We ran PBEsol on the band of the symmetric Hf-N stretch of N bonded to two C and Hf (mixed with the rock of CH3 bonded to N; symmetric N-C stretch of CH3 bonded to N; one mode per cell) at the reacting site after the step Si-H* + Hf(NMe2)4 → Si-Hf(NMe2)3* + HNMe2 on hydrogen-terminated Si-face 4H-SiC(0001) surface (one H on each surface Si) (simulation cell of 1.0 nm²) (remark: the product may have lower forms) and found that its mean length of the stretching bonds is 2.016 Å.
We ran HSE06 on r²SCAN geometries on an O atom (bonded to 2 Ga; 3.48 Å from the defect) at an O vacancy (charge +2; the missing O was bonded to 3 Ga; nearest metals Ga at 1.7 Å, Ga at 1.9 Å, Ga at 2.5 Å, Ga at 3.3 Å and Zn at 3.3 Å) in amorphous Ga-Zn-O with Ga:Zn = 2:1 (remark: such values missed their lab check; a learned potential made the glass; includes a lasting rearrangement of the glass) and found that its quadrupole coupling C_Q of ¹⁷O is -5.90 MHz.
When an interfacial N dangling bond backed by two Si and one Ga, with F added, in Si₃N₄ on the polar faces of Al₀.₂₅Ga₀.₇₅N (amorphous Si₃N₄ on Al₀.₂₅Ga₀.₇₅N(0001) (metal polarity), interface 1, 1.1 Å into the Si₃N₄) is calculated with r2SCAN (remark: one site in one model; shallow levels aren't counted; a lower structure may be missing; the passivant doesn't stay bonded at the defect; the defect moves or rebonds away from this site; the carrier is trapped on other atoms nearby), the stable charge with the Fermi level at the VBM of Al0.25Ga0.75N is 1 e and the stable charge with the Fermi level at the CBM of Al0.25Ga0.75N is -2 e.
We ran a mean-field microkinetic model on optB88-vdW//rev-vdW-DF2 (worse than guessing on published processes) on thermal ALD of ZrSi₂ on Si-terminated ZrSi₂(021) (setting with c < a < b) by sequential exposure to ZrI₄ and then SiH₃Cl (doses: 10 Pa for 2 s then 100 Pa for 10 s, with 5 s purges) (remark: this model missed its lab check; some by-products' volatility is assumed; no growth of ZrSi2; that may be false, as this functional puts deposition too far uphill) and found that its net Si growth per cycle (200 °C) is 0.00 atoms/nm² and its net Zr growth per cycle (200 °C) is 0.00 atoms/nm².
When the homogeneous gas-phase protolytic reaction between Si(CH₃)₃(NH₂) and NH₃ producing Si(CH₃)₂(NH₂)₂ and CH₄ is calculated with transition-state theory with Eckart tunneling on CCSD(T)//ωB97X-D3(BJ) (remark: the same calculation in ωB97M-V missed its lab check on rates), the log10 of the rate constant in cm³ molecule⁻¹ s⁻¹ (100 °C, high-pressure limit) is -41.9, the log10 of the rate constant in cm³ molecule⁻¹ s⁻¹ (200 °C, high-pressure limit) is -36.1, the log10 of the rate constant in cm³ molecule⁻¹ s⁻¹ (300 °C, high-pressure limit) is -32.2 and the log10 of the rate constant in cm³ molecule⁻¹ s⁻¹ (400 °C, high-pressure limit) is -29.4.
We ran r2SCAN on the F-43m ZnTe host with nitrogen incorporated at 3.12% of the tellurium lattice positions (5.6×10²⁰ cm⁻³) (neutral dopant superlattice, r2SCAN+rVV10 cell parameters of the undoped host) (remark: not checked against measurements) and found that its change from spin-orbit coupling in the Fermi level's depth in the band (undoped host with as many holes in rigid bands) is 0.132 eV.
We ran RPBE at r²SCAN's lattice on the point defect Oᵢ in cubic Y₂O₃ (charge +1, C1 symmetry, local vibrational mode: the only one, mainly a stretch of O-O) (remark: its lab check passed, but had no case like this) and found that its harmonic wavenumber is 973 cm-1.
We ran r2SCAN on O-deficient orthorhombic Pca2_1 ZrO₂ with uncompensated vacancies on 3.12% of the O sites (epitaxially matched to polar-phase (111) at +2% in-plane biaxial strain, oriented to minimize its own energy, Zr₃₂O₆₂ cell) (remark: not checked against measurements) and found that its shortest edge of the pseudocubic cell is 5.112 Å, its middle edge of the pseudocubic cell is 5.116 Å and its longest edge of the pseudocubic cell is 5.329 Å.
We ran PBEsol on the band of the symmetric Si-Cl stretch of Cl bonded to Si (mixed with the Si-Si stretch of Si bonded to three Cl and Si; motion of the slab's own bonds; one mode per cell) at the reacting site after the step Si-H* + SiCl4 → Si-SiCl3* + HCl on H-passivated Si(100)-2×1 surface made up of H–Si–Si–H dimers (simulation cell of 1.2 nm²) (remark: the product may have lower forms) and found that its mean length of the stretching bonds is 2.055 Å.
When Y-V co-doped Pbcn HfO₂ (3.12 cat.% Y, 3.12 cat.% V) (zero stress, one Hf₃₀YVO₆₄ special quasirandom structure (SQS)) is calculated with r²SCAN+rVV10 (remark: not checked against measurements), the shortest edge of the pseudocubic cell is 4.906 Å, the middle edge of the pseudocubic cell is 5.193 Å and the longest edge of the pseudocubic cell is 5.705 Å.
When wz-GaN:Ca,Zr with 16.7% Ca and 16.7% Zr as percentages of all cation sites ((0001) film, 0% biaxial strain, one Ga₃₂Ca₈Zr₈N₄₈ SQS) is calculated with r2SCAN (remark: not checked against measurements), the static permittivity perpendicular to c (at fixed strain) is 11.64 and the static permittivity along c (at fixed strain) is 14.63.
When an O atom (bonded to 1 In and 2 Ga at 1.84 to 2.04 Å) in amorphous In-Ga oxide (In:Ga = 1:5) (defect-free, quenched sample 3) is calculated with r2SCAN (remark: such values missed their lab check; a learned potential made the glass), the quadrupole coupling C_Q of ¹⁷O is 5.16 MHz and the field-gradient asymmetry η is 0.70.
When CH₃CH(CH₃)NH₂(ads) → CH₃CH(CH₃)NH(ads) + H(ads) on Al/Cu-terminated η2-CuAl(001) in the b < c < a axis setting is calculated with rev-vdW-DF2 (remark: not checked against measurements), the reaction energy (each species adsorbed separately) is -0.24 eV.
We ran PBEsol on r²SCAN+rVV10 geometries on perovskite SrTiO3 with 1 Na for Sr and 1 Nb for Ti in 8 formula units (one quasi-random cell, stress-free, space group Cm, pseudocubic axes a ≤ b ≤ c) (remark: not checked against measurements) and found that its mean Born effective charge of Sr along a is 2.53 e, its mean Born effective charge of Sr along b is 2.53 e, its mean Born effective charge of Sr along c is 2.53 e, its mean Born effective charge of Na along a is 1.14 e, its mean Born effective charge of Na along b is 1.17 e and its mean Born effective charge of Na along c is 1.17 e.
When a single Mo adatom on Pt(111) with a quarter monolayer of S is calculated with PBEsol (remark: the same calculation in r2SCAN+rVV10 missed its lab check on metal adatoms; the adatom is metastable, as it's lower once it enters or rearranges the surface; the added element's arrangement is assumed), the adsorption energy from the free atom (negative if bound) is -5.078 eV.
We ran HISS on the O-decorated V_N near the interface between Si₃N₄ and the polar GaN surfaces (interface 1, GaN (0001) (Ga face)/amorphous Si₃N₄, d = 1.5 Å into the Si₃N₄) (remark: one site in one model; shallow levels aren't counted; the defect moves or rebonds away from this site) and found that its stable charge with the Fermi level at the VBM of GaN is 1 e and its stable charge with the Fermi level at the CBM of GaN is -1 e.
We ran harmonic transition-state theory on optB88-vdW//rev-vdW-DF2 on the reaction H2O2* → 2 OH* on Ir(111) precovered with 1.9 hfac per nm² (1.61 nm² cell, hfac: hexafluoroacetylacetonate) (remark: the same calculation in rev-vdW-DF2 missed its lab check on clean surfaces' barriers; an adsorbed state may be short-lived; the saddle has no imaginary mode on a rigid slab; the saddle is mainly another motion than the bond's breaking) and found that its log10 of the forward rate constant in s⁻¹ (200 °C) is 12.2, its log10 of the forward rate constant in s⁻¹ (300 °C) is 12.2 and its log10 of the forward rate constant in s⁻¹ (400 °C) is 12.2.
We ran ωB97X-D3(BJ) on the gas-phase reaction Ru(cyclo[CHCHCHCHN])(EtCp) + Si(O)(OSiH3)3 → Ru(cyclo[C(CHCH3)CHCHCHCH])(cyclo[CHCHCHCHN]) + Si(OH)(OSiH3)3 (second reactant: a molecular model of a non-bridging oxygen, which is an Si-O radical; surface modeled: silica) and found that its Hirshfeld charge on the Ru in the first product is 0.31 e, its O-H distance (new bond in the second product) is 0.96 Å, its O-H Mayer bond order (new bond in the second product) is 0.93 and its Hirshfeld charge on the O at the reaction site in the second product is -0.31 e.
We ran HSE06 on Cu on Ga's site next to Se on As's site in zinc-blende GaAs (F-43m) (in its lowest form at each charge) and found that its change in formation energy at a hydrostatic volume change of -1.5% (charge 0) is -19 meV, its change in formation energy at a hydrostatic volume change of +1.5% (charge 0) is 16 meV, its change in formation energy at -2% biaxial strain in the (001) plane in the most favourable orientation (charge 0) is -115 meV, its change in formation energy at +2% biaxial strain in the (001) plane in the most favourable orientation (charge 0) is -56 meV, its change in formation energy at -1% strain under uniaxial stress along [110] in the most favourable orientation (charge 0) is -58 meV and its change in formation energy at +1% strain under uniaxial stress along [110] in the most favourable orientation (charge 0) is -22 meV.
We ran PBEsol on r²SCAN+rVV10 geometries on a short-circuited Ru(0001)/wurtzite Al₀.₆₇Sc₀.₃₃N(0001)/Ru(0001) capacitor (8 cation planes thick, ordered alloy with zigzag chains of the rarer cation, hcp Ru strained to fit the film, abrupt single-domain model, with 1/3 N added for each outermost cation at its top interface, polarized away from the top interface) (remark: not checked against measurements; includes any change in the interface's reconstruction) and found that its energy change from the stoichiometric interface (relative to N2 at 0 K, uncorrected) is 0.76 eV per N added.
We ran r²SCAN + T-matrix on the point defect Zn_Zr in monoclinic ZrO₂ (defect charge of -2) (remark: not checked against measurements; the defect's scattering is probably a little low; a charged defect's resonance can depend on the cell's size; the host's anharmonic force constants fit less well than usual) and found that its lowest resonant phonon-scattering frequency (sharp or broad, from the scattering phase shifts) is 2.7 THz.
When an O atom (bonded to 3 In and 1 Zn; 3.03 Å from the defect) at an O vacancy holding one H (charge +1; as H on metal; the missing O was bonded to 2 In and 2 Zn; nearest metals Zn at 1.9 Å, In at 2.2 Å, In at 2.4 Å, Zn at 2.7 Å and Zn at 3.6 Å) in amorphous In-Zn-O with In:Zn = 1:5 is calculated with LAK on r²SCAN geometries (remark: such values missed their lab check; a learned potential made the glass), the quadrupole coupling C_Q of ¹⁷O is 2.19 MHz.
We ran r²SCAN+rVV10//rev-vdW-DF2 on the reaction TiCl₄* + H* → TiCl₃* + HCl* on Al-terminated Al₃Ti(110) precovered with 17.1 H per nm² (A = 1.4 nm²) (remark: the same calculation in rev-vdW-DF2 missed its lab check on clean surfaces' barriers; an adsorbed state may be short-lived; the barrier may be far too high, as the path may not begin at the reactant's lowest pose; the surface itself rearranges; the layer rearranges into a higher form than its reference, and a lower one may exist; the search may have missed a lower arrangement of the layer) and found that its activation barrier from the separately adsorbed reactants is 2.57 eV.
We ran PBEsol on rescaled r²SCAN geometries on the Co-Mn complex formed by replacing two Cu atoms with one Co and one Mn in Cu (#225) (108 sites, pair separation 4.38 Å, site-to-site distance 4.37 Å, 2 host atoms adjacent to both, ferromagnetic (parallel) spins) (remark: the same calculation in r2SCAN missed its lab check on indium's pairs in Cu and Ag) and found that its binding energy (positive if they attract) is 0.051 eV.
When RuH₂(PF₃)₄(a) → RuH(PF₃)₄(a) + H(a) on RuAl(110)-Al/Ru is calculated with harmonic transition-state theory on RPBE//rev-vdW-DF2 (remark: an earlier saddle may be higher; further bonds break past the saddle), the log10 of the backward rate constant in s⁻¹ (300 °C, per site at unit coverages) is 2.4 and the log10 of the reaction probability per collision from the gas (300 °C) is -9.8.
We ran r2SCAN on C trapped at a vacancy in Ta (P42/mnm) (the lowest of the inequivalent Ta sites, C next to 7 Ta, host Ta displaced off the lattice sites, including the vacancy's formation, C taken from CH4 with release of H2) (remark: not checked against measurements) and found that its solution energy (without zero-point energy) is 3.34 eV and its solution energy (with zero-point energy) is 2.77 eV.
We ran r2SCAN on lanthanum diffusion by exchange with a vacancy in HfB₂ (#191) (substituting for Hf, as a complex with a vacant Hf site) and found that its Bader charge of La (at the transition state) is 1.23 e, its magnetic moment of La (at the transition state) is 0 μB, its relaxation volume (at the transition state) is 16.4 Å³, its shortest La-B distance (at the transition state) is 2.58 Å and its shortest La-Hf distance (at the transition state) is 3.10 Å.
When ZnO, layered hexagonal, buckling suppressed by constraint, cation-site dopants Li (16.7%) and Al (16.7%) (zero stress, one Zn₃₂Li₈Al₈O₄₈ special quasirandom structure (SQS)) is calculated with r²SCAN+rVV10, the effective coordination number of Zn is 4.4, the mean bond length of Zn is 2.016 Å, the effective coordination number of Li is 4.3, the mean bond length of Li is 2.017 Å, the effective coordination number of Al is 4.4 and the mean bond length of Al is 1.840 Å.
We ran r²SCAN+rVV10 on the reaction N-TaCl4* + H → N-TaCl3* + HCl (ligand's removal by a hydrogen atom; following N-H* + TaCl5 → N-TaCl4* + HCl; the grafted Ta is bonded to one N of the surface) on θ-TaN(0001) with 1 ML NH on the bulk-continuation N sites (surface supercell of 0.89 nm²) (remark: its electronic state is in doubt) and found that its zero-point correction to the transition-state energy (relative to the separated reactants) is 0.04 eV and its zero-point correction to the adsorption energy before reaction is 0.03 eV.
We ran HSE06 on W on Ga's site in GaAlSb2 (P-4m2) (an ordered alloy) and found that its highest stable charge is 1 e.
We ran r2SCAN on gold diffusion by exchange with a vacancy in ZrC (#225) (substituting for C, as a complex with a vacant C site) and found that its Bader charge of Au (at the transition state) is -1.04 e, its magnetic moment of Au (at the transition state) is 0 μB, its relaxation volume (at the transition state) is 24.2 Å³, its shortest Au-C distance (at the transition state) is 2.32 Å and its shortest Au-Zr distance (at the transition state) is 2.57 Å.
We ran PW6B95-D3(BJ)//ωB97X-D3(BJ) on the gas-phase oxidative-addition pathway from Ir(CH₂CHCH₂)(CO)₃ + N₂H₄ to Ir(CH₂CHCH₂)(NH₂)₂(CO)₃ (remark: the same calculation in ωB97M-V missed its lab check on activation energies) and found that its activation enthalpy at 298 K (from separated reactants, singlet path) is 234.9 kJ/mol.